First-principles data

crystal	space group	functional	theoretical density [g/cm^3]	decomposition energy (negative if stable) [meV per atom]	cohesive energy per atom [eV/atom]
LiTlZn2O4	Pmn21	r²SCAN+rVV10	6.75	16	3.82